Calculated properties

aqueous F⁻ cleavage of the B-N bond of the B(NH2)2-NHB(NH2)2 cluster, a model of boron nitride, 1 M etchant, 3 more waters treated explicitly, associative channel; DLPNO-CCSD(T)/CBS//B3LYP-D4 plus ωB97M-V/SMD solvation (remark: this method missed its lab check); ΔG of the product complex vs. separated reactants (25 °C): 55.4 kJ mol⁻¹
adsorbate-free Rh(111), C atom (in CO; bonded to O, and to 3 Rh of the surface) of the adsorbed product of the step Ni(CO)4 → Ni(CO)3* + CO*, surface coverage 1.01 nm⁻²; r2SCAN+rVV10 (remark: the product may have lower forms); C–O bond length: 1.18 Å; adsorbate–surface C–Rh bond length: 2.06 Å; z coordinate relative to the highest non-hydrogen atom of the slab without adsorbate: 1.4 Å
amorphous GaZnO_x (Ga/Zn = 1/5), Zn atom (neighbours O at 1.90, 1.95 and 2.09 Å; H at 1.64 Å; nearest metal Zn at 2.92 Å; 1.64 Å from the defect) at an O vacancy holding one H (charge +1; as H on metal; the missing O was bonded to 5 Zn; nearest metals Zn at 1.9 Å, Zn at 2.3 Å, Zn at 2.3 Å, Zn at 2.4 Å and Zn at 2.7 Å); LAK ΔSCF on r2SCAN geometries (remark: not checked against measurements; a learned potential made the glass; without the cell's charged background, about 0.2 eV higher per unit of positive charge); ΔE_B(Zn 2p) with respect to the pristine-film Zn average: 0.12 eV
Rh(CO)2 adsorbed on the Al/Rh-terminated (110) surface of RhAl precovered with Al at 11.9 nm⁻², slab cell with a surface area of 1.01 nm²; r2SCAN+rVV10//rev-vdW-DF2 (remark: the same calculation in rev-vdW-DF2 missed its lab check on clean surfaces); ΔE_form (ref. Rh(s), CH4(g), H2O(g), H2(g)): 2.52 eV; adsorption energy difference from the bare surface (positive if weaker): -0.07 eV
rutile SnO2 (space group P42/mnm, #136), Mo-on-Sn substitution, spin magnetic moments of 0 and 1 μB in charge states +2 and +1, respectively; HSE06 + one-dimensional multiphonon theory (remark: other routes probably dominate; such values missed their lab check badly, and real capture can be far faster); direct multiphonon-emission cross section for conduction-band electron capture at 300 K, q = +2: 4.2e-16 cm²; direct multiphonon-emission cross section for conduction-band electron capture at 150 K, q = +2: 3.8e-16 cm²; direct multiphonon-emission cross section for conduction-band electron capture at 450 K, q = +2: 5.8e-16 cm²; electron capture coefficient C_n at 300 K by direct multiphonon capture, initial charge state +2: 1e-08 cm³/s; apparent activation energy for thermally activated electron capture, from σ_n(T) near 300 K, capture at charge +2: 0.02 eV
wurtzite ZnO, complex formed by a S-on-O substitution and a Cu-on-Zn substitution, charge 0, spin 1/2, about Cs symmetry, nucleus: Cu with 3 O at 1.91 to 2.12 Å and 1 S at 2.22 Å, part of the defect and with the most spin; DD-PBE0 on HSE06 geometries (remark: not checked against measurements); copper-63 quadrupolar coupling constant: 116 MHz
monoclinic ZrO2(-111) hydroxylated to 4.5 bridged OH groups/nm², surface O atom (bonded to H and Zr, and to C of the adsorbate; 0.4 Å above the adsorbate-free surface's top heavy atom) beside intact adsorbed benzaldehyde, surface coverage 0.75 nm⁻²; r2SCAN+rVV10 (remark: a bond of the surface opens); O–H bond length: 0.97 Å; O–Zr bond length: 2.32 Å; O–C(ads) bond length: 1.51 Å
Cs adatom on freestanding h-BN (monolayer) with a four-atom pore, made by removing one N and its three neighbours, with each of the 6 rim atoms capped by a single H, activated state for permeation through the membrane; r2SCAN+rVV10; d_⊥ from the sheet mid-plane: 0.60 Å; net atomic charge of Cs from Bader analysis: 0.38 e; Hirshfeld moment on Cs: 0.46 μ_B; total magnetization: 1 μ_B; shortest Cs-H distance: 2.55 Å; shortest Cs-N distance: 2.89 Å
Al substituting for Ga near the interface of Al2O3 on GaN(0001), 3.5 Å into the GaN from interface 1, the Ga face, (0001), of GaN against Al2O3, at a site bonded to 4 N, Fermi level at the VBM of GaN, against fcc Al and α-Ga; r²SCAN (remark: one site in one model; not checked against measurements); ΔH_f (q = 0): -1.89 eV
polar orthorhombic (Pca21) ZrO2 with Sn on 6.25% of the cation sites, (001) film at +2% biaxial strain, one quasi-random Zr30Sn2O64 cell, uniform polarization reversal with the polar and spacer layers swapping roles; HSE06 on r2SCAN+rVV10 geometries; calculated bandgap energy (at the transition state): 5.42 eV
H/Si(001)-(2×1), band of the Sn-H stretch of SnH bonded to three Si (one mode per cell) at the reacting site before the step H* + H* → H2(g) (at neighbouring atoms of two dimers in one row (Si-H and Sn-H)), 2.4 nm² per periodic cell; r2SCAN+rVV10; average length of the bonds undergoing the stretching vibration: 1.716 Å; k_∥ (Cartesian, interatomic, along the bond): 12.3 eV/Å²
cubic Ag (space group Fm-3m, #225), Bi diffusing by the vacancy mechanism, replacing silver, with a silver-site vacancy as its partner; optB86b-vdW on r2SCAN geometries (remark: the same calculation in r2SCAN missed its lab check on differences between solutes); diffusion activation energy at the equilibrium vacancy concentration: 1.39 eV; activation energy for diffusion with a frozen-in vacancy concentration: 0.44 eV
C interstitial transport along the (113) twin in C54-structured TiSi2, lattice parameters labelled so that a < b < c; r²SCAN (remark: not checked against measurements); [1-10] migration barrier: 1.59 eV; E_m in the plane, perpendicular to [1-10]: 1.87 eV; minimum migration barrier over directions, relative to the bulk value: 0.62 eV; migration barrier in the easiest direction minus the bulk's, plus the segregation energy: -1.20 eV
amorphous In-Ga-Zn oxide (In:Ga:Zn = 1:3:6), In atom (neighbours O at 2.10, 2.20, 2.25 and 2.27 Å; H at 1.78 Å; nearest metal Zn at 2.95 Å; 1.78 Å from the defect) at an O vacancy holding one H (charge -1; as H on metal; the missing O was bonded to 1 In, 1 Ga and 2 Zn; nearest metals Zn at 1.5 Å, Ga at 1.7 Å, Zn at 2.0 Å, In at 2.6 Å and Ga at 3.5 Å); r²SCAN (remark: not checked against measurements; a learned potential made the glass; metals trap two of the electrons, and in HSE06 such forms are almost never as stable as charge +1; without the cell's charged background, about 0.2 eV higher per unit of positive charge; with the core hole its sign may differ); initial-state ΔBE(In 1s) vs. the In mean in the defect-free film: 0.09 eV; initial-state In 1s core-level binding energy shift relative to the same atom in the defect-free structure: -0.20 eV
vapor-phase conversion of ZrH3Cl and BH3 into ZrH4 and BH2Cl by exchange of ligands; r2SCAN-D4//ωB97X-D3(BJ) (remark: not checked against measurements); 298 K reaction enthalpy: 127.5 kJ mol⁻¹
S at the coincidence interface of Cu(111) with two sheets of 2H-MoS2, most stable site, one solute atom per 1.04 nm², matched at 19:12 surface cells, rotated by 6.6°, MoS2 strained by -0.2% and -0.2%; r2SCAN+rVV10 (remark: an idealized interface, with no sites tried inside the MoS2); closest S-Cu separation at the solute atom: 2.37 Å; d_min(S-S) at the solute: 3.23 Å; q_Bader of the S solute: -0.78 e; volume of the Voronoi polyhedron around the S solute: 12.8 Å3
hydroxylated α-cristobalite SiO2(101) (single silanols, 4.9 OH/nm²), band of the bend of OH bonded to Si (mixed with the Si-O stretch of OH bonded to Si; motion of the slab's own bonds; the lower in wavenumber of 2 such; 4 modes per cell) at the reacting site before the step O-MoOCl3* + NH3 → O-MoOCl2(NH2)* + HCl (earlier: MoOCl4 binds at O-H and loses Cl as HCl), 1.6 nm² per periodic cell; r2SCAN+rVV10 (remark: such values missed their lab check in r2SCAN+rVV10); intensity-weighted band centre (harmonic): 888 cm-1
amorphous GaZnO_x (Ga/Zn = 1/2), Zn atom (bonded to 4 O; 3.69 Å from the defect) at interstitial H (charge -1; as H on metal; nearest metals Ga at 1.5 Å, Ga at 2.6 Å, Zn at 2.9 Å, Zn at 3.0 Å and Ga at 3.1 Å); r²SCAN (remark: not checked against measurements; a learned potential made the glass; usually not the lowest form at this charge; includes a lasting rearrangement of the glass; without the cell's charged background, about 0.2 eV higher per unit of positive charge; with the core hole its sign may differ); initial-state ΔBE(Zn 1s) vs. the Zn mean in the defect-free film: -0.16 eV; initial-state Zn 1s core-level binding energy shift relative to the same atom in the defect-free structure: -0.07 eV
GaAs (110) slab with every top Ga bonded to one OH and every top As to one H, etch step *Ga + *OH + HCl(g) + H2O(g) → *Ga-Cl + H2O(g) + H2O(g) (HCl turning OH into H2O, with H2O as the proton's relay), 1.35 nm² slab cell; r2SCAN+rVV10 (remark: not checked against measurements; a higher saddle may lie on the way; a lower path may exist; the saddle covers only a later part of the step; the saddle may be that of another motion; the surface is metastable, as it has a lower form); activation energy from the initial state: 0.28 eV; transition state energy with respect to the separated reactants: -1.29 eV
single-layer GaInS2Se with the α-In2Se3 structure, layer sequence S–Ga–Se–In–S from the bottom, polar starting point (bottom metal in tetrahedra, top metal in octahedra), relaxed; PBEsol (remark: not checked against measurements); calculated bandgap energy: 0.42 eV
amorphous multicomponent oxide with In, Ga and Zn cations in a mole ratio of 5:1:6, O atom (bonded to 4 Zn; 3.32 Å from the defect) at an O vacancy (charge 0; the missing O was bonded to 1 In and 3 Zn; nearest metals In at 1.8 Å, Zn at 1.9 Å, Zn at 2.1 Å, Zn at 2.7 Å and Zn at 3.7 Å); r²SCAN (remark: not checked against measurements; a learned potential made the glass; with the core hole its sign may differ); initial-state ΔBE(O 1s) vs. the O mean in the defect-free film: 0.22 eV; initial-state O 1s core-level binding energy shift relative to the same atom in the defect-free structure: 0.14 eV
cubic Y2O3, complex formed by a missing Y atom and a N-on-O substitution, charge 0, spin 1, on the Y site with 6 O at a mean 2.28 Å, about C1 symmetry, nucleus: Y with 5 O at 2.18 to 2.31 Å and 1 N at 2.75 Å, 2.75 Å from the atom with the most spin; HSE06 (remark: the isotropic part lacks core polarization); ⁸⁹Y HFC principal value (smallest in magnitude): -3.85 MHz; ⁸⁹Y HFC principal value (middle in magnitude): -3.88 MHz; largest-magnitude principal component of A(⁸⁹Y): -7.00 MHz
a Si vacancy near the interface of Al2O3 on Si(001), 8.6 Å into the Si from interface 1, the upper (001) face of Si against Al2O3, at a site bonded to 4 Si, Fermi level at the VBM of Si, against Si; HSE06 (remark: one site in one model; the defect moves or rebonds away from this site; not checked against measurements); ΔH_f (q = -1): 4.73 eV
cubic Au (space group Fm-3m, #225), freestanding 1.19-nm-thick (111)-oriented thin film, 5 atomic layers thick, top surface covered by an ordered chlorine overlayer at 6.8 atoms nm⁻²; RPBE on rescaled r2SCAN geometries; electronic density of states D(E_F) per atom of the conducting material: 0.404 states/(eV atom)
cubic TiCo (space group Pm-3m, #221), carbon trapped by the titanium vacancy, 2 Co and 4 Ti around C, after a single Co atom has migrated from its regular site to one normally occupied by Ti; r²SCAN (remark: run without spin, though r2SCAN and PBEsol would make the crystal ferromagnetic); q_Bader(C): -1.65 e; V_Bader(C): 10.3 Å3
clean Si0.5Ge0.5(100)-p(2×2) with asymmetric dimers after uptake of 8.2 Br/nm², 1.23 nm² slab cell; r2SCAN+rVV10 (remark: a rebuilt layer, which a real surface needn't reach; one random arrangement of the alloy); ⟨q_Bader⟩ before modification, lifted surface Si bonded to 2 added Br: 0.12 e; average Bader charge after modification on lifted surface Si bonded to 2 added Br: 1.39 e
amorphous Ga-Zn oxide (Ga:Zn = 2:1), Zn atom (neighbours O at 1.95, 1.98, 1.98 and 1.98 Å; nearest metal Zn at 2.96 Å; 3.92 Å from the defect) at an O vacancy (charge +1; the missing O was bonded to 2 Ga and 1 Zn; nearest metals Ga at 1.7 Å, Ga at 1.8 Å, Zn at 2.1 Å, Zn at 3.1 Å and Ga at 3.3 Å); LAK on r2SCAN geometries (remark: not checked against measurements; a learned potential made the glass; the isotropic part lacks core polarization; this form is never the stable one in HSE06); ⁶⁷Zn Fermi contact coupling constant: 18.7 MHz; ⁶⁷Zn hyperfine principal value (smallest in magnitude): 17.7 MHz; ⁶⁷Zn hyperfine tensor eigenvalue of second-largest magnitude: 17.9 MHz; ⁶⁷Zn hyperfine coupling A_zz (largest-magnitude principal value): 20.6 MHz
reaction Ru(CH2CHCHCH2)(PhEt)* + O* → Ru(cyclo[C(CHCH3)CHCHCHCHCH])(CH2CHCHCH2)* + OH* on Ru(0001), PhEt: ethylbenzene; harmonic transition-state theory on r2SCAN+rVV10//rev-vdW-DF2 (remark: the same calculation in rev-vdW-DF2 missed its lab check on barriers; a bond is so stretched that an adsorbate may be little more than its pieces; the barrier may be too low, as DFT didn't follow the whole path; the barrier may be far too high, as the path may not begin at the reactant's lowest pose); log10 of the forward rate constant in s⁻¹ at 200 °C, per site at unit coverages: -6.3; log10 of the forward rate constant in s⁻¹ at 300 °C, per site at unit coverages: -3.0; log10 of the forward rate constant in s⁻¹ at 400 °C, per site at unit coverages: -0.7
bare Al(111) substrate, ordered monolayer of the thiol C11H25NS (R-SH → RS* + ½ H2, R = 11-aminoundecyl), grafting density 4.15 molecules/nm², 2 per simulation cell; BEEF-vdW on rev-vdW-DF2 geometries (remark: this kind of calculation missed its lab check; such changes were mostly too negative; a thicker slab binds a little more weakly); work function change upon coating: -1.35 eV
gas-phase reaction Ru(cyclo[CHCHCHCHN])(EtCp) + SiH(OSiH3)3 → RuH(cyclo[CHCHCHCHN]) + Si(OSiH3)3(cyclo[C(CH2CH3)CHCHCHCH]), second reactant: a molecular model of a hydride; surface modeled: silica; PBE0-D3(BJ)//ωB97X-D3(BJ) (remark: not checked against measurements); 298 K reaction enthalpy: 333.3 kJ mol⁻¹
amorphous InZnO_x (In/Zn = 5/1), O atom (bonded to 3 In; to 4 In without the defect; 3.02 Å from the defect) at an O vacancy holding one H (charge -1; as H on metal; the missing O was bonded to 3 In; nearest metals In at 1.9 Å, In at 2.0 Å, In at 3.4 Å, In at 3.5 Å and Zn at 3.5 Å); HSE06 on r2SCAN geometries (remark: such values missed their lab check; a learned potential made the glass; it may ionize in a larger cell; metals trap two of the electrons, and in HSE06 such forms are almost never as stable as charge +1); ¹⁷O quadrupolar coupling constant C_Q: 5.35 MHz
bilayer of HfSSe (S-Hf-Se from the bottom) with its upper layer shifted 7/12 of the cell's long diagonal from AbC CaB stacking, A/B/C lettering from the lowest plane up, upper case for anions, AbC AbC at a shift of 1/3; r2SCAN+rVV10 (remark: not checked against measurements); relative energy with respect to AbC AbC stacking: 24.46 meV per unit cell; interlayer gap Δz between the interfacial atomic planes: 3.244 Å; change in electrostatic potential from the bottom vacuum to the top vacuum: -116.0 mV